crystal & space group & case & theory & remark & ⁹¹Zr hyperfine interaction tensor eigenvalue closest to zero [MHz] & ⁹¹Zr principal hyperfine coupling constant of intermediate magnitude [MHz] & ⁹¹Zr hyperfine interaction tensor eigenvalue of greatest magnitude [MHz] \\
\hline
monoclinic ZrO2 & P21/c & N on O's site next to N on O's site, charge +1, spin 1/2, on the O site with 3 Zr at a mean 2.09 Å and the O site with 3 Zr at a mean 2.09 Å, about C1 symmetry, nucleus: Zr with 5 O at 2.10 to 2.19 Å and 2 N at 2.11 to 2.21 Å, 2.11 Å from the atom with the most spin & HSE & the isotropic part is numerically unsure by about 3 MHz; the isotropic part lacks core polarization & 1.84 & 6.55 & 6.79 \\